Calculated properties

clean GaAs(110), reaction Si2H6(g) → SiH3* + SiH3* (dissociative adsorption; SiH3 goes to the Ga atom and SiH3 to the As atom) at two bonded surface atoms (bare Ga and bare As), 1.35 nm² cell; r2SCAN+rVV10; transition-state interatomic distance of the Si–Ga bond made in the reaction: 2.75 Å; transition-state interatomic distance of the Si–As bond made in the reaction: 2.48 Å; TS bond length of the Si–Si bond that is cleaved: 2.62 Å; lower bound on the imaginary mode frequency at the first-order saddle point: 175 cm-1